Computed values

At the optB88-vdW level, neutral Ta(W) in tantalum tungsten molybdenum phosphide TaWMoP3 (P3m1, no. 156) (24-atom host supercell) shows a density of electronic states g(E) within roughly 0.4 eV on either side of the Fermi level of 0.402 states/eV per atom.